First-principles data

At the PBE0 level, CaCd3O4 (space group Cmmm, #65) (at the lattice parameters of Sr3CaO4) shows a calculated band gap of 1.5 eV.
At the GGA-PBEsol level, Cu4Zn2Ni (space group R3m, #160) shows a volume of 12 Å^3/atom.
According to PBE0, Ag2InAsS4 (space group I-4) has a calculated band gap of 2.5 eV.
According to PET-MAD-S 1.6+D3(BJ) (machine-learned potential), In3VO7 (space group R3m) has a volume of 15 Å^3/atom.
According to GGA-PBEsol, a sheet of InCl3 (remark: doubtful: two programs disagree under PBEsol) has a directionally averaged hole effective mass (harmonic mean) of 1.986 m_0.
At the GGA-PBEsol level, AlMnGe (space group Pmmn, #59) (↑↑ spin arrangement) shows a net spin moment of 0.6 Bohr magnetons per atom. Measurements on AlMnGe (Cu2Sb type, P4/nmm) find a saturation moment per atom of 0.567 μB.
At the SCAN level, MoW2Se6 (space group P-6m2, #187) (+1.5% (0001) biaxial strain) shows a calculated direct gap Eg,dir of 1.274 eV.
At the DFT-LDA level, CrF6 (space group R-3, #148) (+1.5% (11-20) biaxial strain) shows a volume of 11 Å^3/atom.
At the rVV10 level, C5H6N2O4 (space group P-1) (remark: doubtful) shows an electron effective mass of 3.10 m_0.
At the Hartree-Fock level, SnTiZrS6 (space group R-3, #148) (R-3 configuration, 0% heteroatomic pairs) (remark: doubtful: it includes the strain energy of another functional's geometry) shows a configurational energy (R3 ordering taken as zero) of -14.39 meV atom⁻¹.
According to SevenNet-0 (machine-learned potential), RhCoAl (space group Fmmm) (remark: doubtful: it relaxed to a cell whose proportions differ from the given one's by over 8%) has a lowest Γ-point phonon frequency excluding acoustic modes (imaginary reported as negative) of 38.59 cm⁻¹.
At the MACE-MPA-0 (machine-learned potential) level, MgHgPb2As4 (space group I-4) shows a lowest Γ-point phonon frequency excluding acoustic modes (imaginary reported as negative) of 24.34 cm⁻¹.
According to HSE, Ti3Si (space group Fm-3m, #225) has an elastic constant C44 of 86.95 GPa, a highest spin moment of any atom of 1.512 μB, a Voigt-Reuss-Hill Poisson ratio ν_VRH of 0.313, a polycrystalline P-wave velocity of 6.889 km s⁻¹, a transverse wave speed cT in a polycrystalline solid of 3.592 km s⁻¹ and a θD from the mean sound velocity of 480.9 K.
At the GGA-PBEsol level, Zr4As3O (space group Cmmm, #65) shows an average DOS within approximately ±0.2 eV of the Fermi level of 0.469 states/eV per atom.
According to HSE, Au2AgCuBa4O8 (space group I4/mmm, #139) (at a pressure of 2.5 GPa) (remark: doubtful: the average over energy may be far from the value at the Fermi level itself, and can even change the other way) has an average DOS within approximately ±0.4 eV of the Fermi level of 0.294 states/eV per atom.
At the PBEsol+D3(BJ) level, TeAsI (space group P21/m, #11) (+1.2% (100) biaxial strain) shows a calculated direct gap Eg,dir of 0.897 eV.